Computed values

1. B2 LuAu (space group Pm-3m), -3% biaxial strain in the (111) plane, other dimensions held: revPBE+D3(BJ)+SOC density of states within about 0.2 eV of the Fermi level 0.484 states/eV per atom, mean Fermi velocity 6.821 10⁵ m/s
2. tetragonal N3NbZr2 (space group I4/mmm, tetragonal), uniaxial strain ε = +1% along [001]: DFT-PBE density of states within about 0.2 eV of the Fermi level 0.405 states/eV per atom, energy relative to the unstrained cell 1.664 meV/atom, uniaxial stress, positive in tension 4.611 GPa
3. orthorhombic N5Nb2Ru2Zr (space group Imm2, orthorhombic), external pressure of 5 GPa: DFT (r2SCAN) density of states within about 0.2 eV of the Fermi level 0.449 states/eV per atom
4. Pt2Si (space group P-62m), at 5 GPa: PBE+rVV10L density of states within about 0.2 eV of the Fermi level 0.212 states/eV per atom
5. WVGe2Si2 (space group P4mm): LAK density of states within about 0.2 eV of the Fermi level 0.306 states/eV per atom
6. orthorhombic BIn2Sb3 (space group Imm2, orthorhombic): DFT-PBE density of states within about 0.2 eV of the Fermi level 0.080 states/eV per atom
7. MnCo7 (space group P4/mmm), -1.2% biaxial strain in the (001) plane: DFT-PBEsol density of states within about 0.2 eV of the Fermi level 1.456 states/eV per atom, spin polarisation near the Fermi level -18.76 %, largest spin moment on one atom 1.702 μB, mean in-plane stress, positive in tension -3.946 GPa
8. Mo3Se4, two-dimensional (2D) nanosheet: PW91 density of states within about 0.2 eV of the Fermi level 0.575 states/eV per atom
9. trigonal AuGaSe2 (space group P3m1, trigonal), external pressure of 1 GPa: DFT-PBE density of states within about 0.2 eV of the Fermi level 0.282 states/eV per atom
10. rhombohedral InMg5 (space group R32, rhombohedral): DFT-PBE density of states within about 0.2 eV of the Fermi level 0.422 states/eV per atom
11. hexagonal zirconium monosulfide (ZrS) (space group P6_3/mmc, hexagonal), cell parameters taken from TiS: DFT-PBE density of states within about 0.2 eV of the Fermi level 0.426 states/eV per atom, mean Fermi velocity 4.407 10⁵ m/s
12. HfSnSe2Te2, sheet, -1% biaxial strain in its plane: DFT-PBEsol density of states within about 0.2 eV of the Fermi level 0.246 states/eV per atom, energy relative to the unstrained cell 2.010 meV/atom, mean in-plane stress, positive in tension -0.716 N/m
13. cubic O3PbSb (space group Pm-3m, cubic): DFT-PBEsol density of states within about 0.2 eV of the Fermi level 0.155 states/eV per atom
14. rock salt nickelous oxide: DFT-PBE (remark: not the ground state) density of states within about 0.2 eV of the Fermi level 0.558 states/eV per atom, mean Fermi velocity 2.909 10⁵ m/s, spin polarisation near the Fermi level 8.86 %, largest spin moment on one atom 1.446 μB; vs observed: ordered moment 2 μB (rock salt, for Ni)
15. hexagonal MoN2Zr (space group P-6m2, hexagonal), +1% biaxial strain parallel to (10-10): DFT (r2SCAN) density of states within about 0.2 eV of the Fermi level 0.322 states/eV per atom, energy relative to the unstrained cell 3.158 meV/atom, mean in-plane stress, positive in tension 4.970 GPa
16. orthorhombic Ag3Sb (space group Pmm2, orthorhombic), -1% biaxial strain parallel to (100): DFT (r2SCAN) density of states within about 0.2 eV of the Fermi level 0.269 states/eV per atom, mean Fermi velocity 9.300 10⁵ m/s, energy relative to the unstrained cell 1.074 meV/atom, mean in-plane stress, positive in tension -0.767 GPa
17. rhombohedral C2N3Zr5 (space group R-3m, rhombohedral): DFT-PBEsol density of states within about 0.2 eV of the Fermi level 0.254 states/eV per atom
18. Nb3Ge (space group Pm-3m): DFT (r2SCAN) density of states within about 0.2 eV of the Fermi level 0.856 states/eV per atom
19. WC-type niobium(III) nitride, uniaxial strain ε = +0.5% along [0001]: DFT (LDA) density of states within about 0.2 eV of the Fermi level 0.119 states/eV per atom, energy relative to the unstrained cell 0.636 meV/atom, uniaxial stress, positive in tension 3.873 GPa
20. orthorhombic CGe2Si (space group Pmm2, orthorhombic), under uniaxial strain of +2% in the [010] direction, other dimensions fixed: DFT-PBE density of states within about 0.2 eV of the Fermi level 0.223 states/eV per atom, mean Fermi velocity 8.796 10⁵ m/s, uniaxial stress, positive in tension 3.484 GPa
21. tetragonal BaFe2O6Pb (space group P4/mmm, tetragonal), -1.6% biaxial strain parallel to (001): DFT (r2SCAN) density of states within about 0.2 eV of the Fermi level 0.182 states/eV per atom, spin polarisation near the Fermi level 17.60 %, largest spin moment on one atom 3.289 μB
22. cubic CdLi (space group Pm-3m, cubic): DFT-PBEsol density of states within about 0.2 eV of the Fermi level 0.305 states/eV per atom
23. tetragonal MoN2Ru2Zr (space group P4mm, tetragonal), external pressure of 8 GPa: DFT-PBE density of states within about 0.2 eV of the Fermi level 0.770 states/eV per atom
24. monoclinic elemental selenium (Se) (space group C2/m, monoclinic), external pressure of 4.5 GPa: DFT (r2SCAN) (remark: doubtful) density of states within about 0.2 eV of the Fermi level 0.098 states/eV per atom
25. KCu4O3 (space group P4/mmm): SCAN density of states within about 0.2 eV of the Fermi level 0.594 states/eV per atom
26. Co2Cu (space group P-3m1), +3% biaxial strain in the (0001) plane: DFT-PBEsol density of states within about 0.2 eV of the Fermi level 0.750 states/eV per atom, mean Fermi velocity 3.655 10⁵ m/s, spin polarisation near the Fermi level -56.41 %, largest spin moment on one atom 1.617 μB, energy relative to the unstrained cell 24.68 meV/atom, mean in-plane stress, positive in tension 11.53 GPa
27. monoclinic BGaIn2Sb4 (space group Pm, monoclinic): DFT-PBEsol density of states within about 0.2 eV of the Fermi level 0.062 states/eV per atom
28. IrCuAl2 (space group P4/mmm), -2% biaxial strain in the (100) plane: DFT-PBE density of states within about 0.2 eV of the Fermi level 0.313 states/eV per atom, energy relative to the unstrained cell 7.506 meV/atom, mean in-plane stress, positive in tension -4.223 GPa
29. tetragonal AgZr2 (space group I4/mmm, tetragonal), external pressure of 1.5 GPa: RPBE density of states within about 0.2 eV of the Fermi level 0.632 states/eV per atom, mean Fermi velocity 4.153 10⁵ m/s
30. rhombohedral GaInP2 (space group R-3m, rhombohedral): DFT (r2SCAN) density of states within about 0.2 eV of the Fermi level 0.502 states/eV per atom, mean Fermi velocity 6.941 10⁵ m/s
31. monoclinic PtSe4W (space group P2/m, monoclinic): DFT (r2SCAN) density of states within about 0.2 eV of the Fermi level 0.481 states/eV per atom
32. rhombohedral GeSe2Zn (space group R-3m, rhombohedral): DFT-PBEsol density of states within about 0.2 eV of the Fermi level 0.168 states/eV per atom, mean Fermi velocity 5.870 10⁵ m/s